Within a collision-limit estimate on PBE0-D3(BJ), the gas-phase reaction GaH2(OSiMe3) → GaH2 + OSiMe3 (remark: not checked against measurements) is found to have a maximum possible log10 k∞ at 200 °C, k∞ in s⁻¹ of -30.7, a maximum possible log10 k∞ at 300 °C, k∞ in s⁻¹ of -22.2 and a maximum possible log10 k∞ at 400 °C, k∞ in s⁻¹ of -16.1.

Within r2SCAN, an O atom (bonded to 1 In and 2 Ga; 2.77 Å from the defect) at an O vacancy holding one H (charge -1; as H on metal; the missing O was bonded to 2 In and 1 Ga; nearest metals Ga at 1.8 Å, In at 2.2 Å, In at 2.2 Å, Ga at 3.4 Å and In at 3.5 Å) in amorphous 2:3:1 indium-gallium-zinc oxide (remark: such values missed their lab check; a learned potential made the glass; it may ionize in a larger cell; metals trap two of the electrons, and in HSE06 such forms are almost never as stable as charge +1; includes a lasting rearrangement of the glass) is found to have a ¹⁷O C_Q of 4.99 MHz and an electric field gradient asymmetry parameter of 0.86.

Within scalar-relativistic r2SCAN, the isolated neutral In–Ir diatomic system (lowest state found, a positive value means Ir is the positive end of the dipole) is found to have an electric dipole moment μ(r = 0.9 Å) of 0.96 D, an electric dipole moment μ(r = 1 Å) of 1.92 D, an electric dipole moment μ(r = 1.1 Å) of 1.82 D, an electric dipole moment μ(r = 1.2 Å) of 1.37 D, an electric dipole moment μ(r = 1.3 Å) of 0.96 D and an electric dipole moment μ(r = 1.4 Å) of 0.47 D.

the reaction CH3C(CH)CH3* → CH3C(C)CH3* + H* on Ni(111) was studied in rev-vdW-DF2, where its r(C···H) of the scissile bond in the transition structure equals 1.66 Å, its transition-state imaginary-mode wavenumber with immobile slab atoms, sign dropped equals 739 cm-1, its net QTAIM charge on the adsorbate in the transition state equals -0.36 e and its zero-point energy correction to the forward activation energy equals -0.10 eV.

Within DD-r2SCAN + one-dimensional multiphonon theory with HSE06 coupling, the point defect S_N in beta-silicon nitride (N site surrounded by 3 Si atoms averaging 1.73 Å away, m_tot(q = 0) = 1 μB, m_tot(q = -1) = 0 μB) (remark: one charge is never the lowest (negative U); such values missed their lab check badly, and real capture can be far faster) is found to have a direct multiphonon electron capture cross-section at 300 K, charge state 0 of 1.5e-17 cm².

Within harmonic transition-state theory on r2SCAN+rVV10//rev-vdW-DF2, the reaction IrCp(CO)2* + H* → Ir(CO)2* + CpH* on Si-terminated IrSi(011) (axes b < a < c) (remark: the same calculation in rev-vdW-DF2 missed its lab check on barriers; the saddle is only one stage's, and another may be higher; DFT didn't follow the whole path; an earlier saddle may be higher) is found to have a log10 k_fwd (s⁻¹ per site, unit coverages) at 200 °C of -2.6, a log10 k_fwd (s⁻¹ per site, unit coverages) at 300 °C of 0.0, a log10 k_fwd (s⁻¹ per site, unit coverages) at 400 °C of 1.9 and a log10 of the reverse rate coefficient in s⁻¹ per surface site at 300 °C, for unit coverages of the reacting species of -11.3.

Within B2GP-PLYP-D3(BJ)//ωB97X-D3(BJ), gaseous WH2F2 (name: difluorodihydridotungsten) (remark: not checked against measurements; a ground state's spin is unsure) is found to have an ionization energy without geometry relaxation of 8.76 eV, an adiabatic ionization energy of 8.24 eV, an EA (vertical) of 0.70 eV, an adiabatic electron affinity of 0.87 eV and a VDE of the anion of 1.88 eV.

Ru in place of one Si atom in the top plane of the Mo/Si-terminated tetragonal MoSi2(110) surface was studied in RPBE on rescaled rev-vdW-DF2 geometries (remark: the same calculation in rev-vdW-DF2 missed its lab check on pure metals), where its substitution energy of Ru for Si relative to bulk Ru and bulk Si equals 0.11 eV and its E_segr from a like site at 4.5 Å depth to this site (negative if exothermic) equals -2.96 eV.